Calculations on the C<sub>As</sub>–H<sub>i</sub> center in zinc-blende aluminum arsenide (F-43m, no. 216) (charge 0, C3v symmetry, local vibrational mode: the 2nd highest of 9, 2-fold degenerate) with DFT (r2SCAN) yield a Δω<sub>harm</sub> (H→D at the defect) of -32.3 cm-1, a ratio of harmonic wavenumbers before and after replacing the H atom in the defect with deuterium of 1.049 and a change in harmonic wavenumber when the defect's carbon-12 atom is replaced by carbon-13 of -15.1 cm-1.